Calculated properties

Within hybrid DFT (HSE06), SrAuAs in No. 187 is found to have a B_0 of 61 GPa.
Within MACE-MPA-0 (machine-learned potential), Ba2Sc2Sn2O in No. 139 is found to have a B_0 of 41 GPa.
In experiments on Br2 (solid, Cmce), the bulk modulus is 13.3 GPa (pressure derivative assumed 5.2, diamond-anvil XRD). Br in P21/c was studied in rev-vdW-DF2, where its B_0 equals 14 GPa.
W5Mo4Fe in No. 123 was studied in SevenNet-l3i5 (machine-learned potential), where its B_0 equals 263 GPa.
Within SevenNet-l3i5 (machine-learned potential), Hg2Zn2S3Te in No. 8 is found to have a B_0 of 51 GPa.
Within DFT (PBEsol), K2InBiBr6 in No. 146 is found to have a B_0 of 16 GPa.
Within PET-MAD-S 1.6 (machine-learned potential), AuCu2GeTe4 in No. 121 is found to have a B_0 of 56 GPa.
Fe2Pd8Ir in No. 12 was studied in MACE-MPA-0 (machine-learned potential), where its B_0 equals 178 GPa.
Within MACE-MPA-0 (machine-learned potential), LaFe in No. 63 is found to have a B_0 of 33 GPa.
Within rVV10, C7H5P in No. 7 (at the lattice parameters of C7H5As) is found to have a B_0 of 7 GPa.
HfPd2O6 in No. 162 was studied in DFT (PBEsol), where its B_0 equals 219 GPa.
Within DFT (PBEsol), Nb4Ga3Al in No. 25 is found to have a B_0 of 166 GPa.
Fe4IrCoGe2 in No. 115 was studied in MACE-MPA-0 (machine-learned potential), where its B_0 equals 204 GPa.
Mg3Hg4Se7 in No. 160 was studied in DFT (PBEsol), where its B_0 equals 49 GPa.
Within GFN1-xTB (tight binding), Ga3PAs2 in No. 164 (at the lattice parameters of In3PAs2) is found to have a B_0 of 68 GPa.
Within rev-vdW-DF2, InScN2 in No. 164 (at the lattice parameters of GaScN2) is found to have a B_0 of 268 GPa.
Pt3Ni3Cd2 in Pmmm was studied in SevenNet-0 (machine-learned potential), where its B_0 equals 171 GPa.
Re2IrNi3Ga2 in No. 115 was studied in DFT-LDA, where its B_0 equals 276 GPa.
PdAuSn2 in No. 164 (at 2 GPa) was studied in SevenNet-l3i5 (machine-learned potential), where its B_0 equals 93 GPa.
Rb3OsS4 in No. 139 was studied in MACE-MPA-0 (machine-learned potential) (remark: doubtful: it relaxed to a cell whose proportions differ from the given one's by over 8%), where its B_0 equals 17 GPa.
Within DFT (PBEsol), FeRhCo2 in No. 123 is found to have a B_0 of 183 GPa.
Within SevenNet-0 (machine-learned potential), Co5CuAg6 in No. 65 is found to have a B_0 of 111 GPa.
Within PET-OMat-S (machine-learned potential), TiNbSb in I4/mmm is found to have a B_0 of 121 GPa.
Within PET-OMat-S (machine-learned potential), La2FeCuGe2 in No. 187 is found to have a B_0 of 68 GPa.